formula	symmetry	theory	formation enthalpy [eV atom⁻¹]
K2Zn2(SO4)3	P213	r²SCAN	-1.8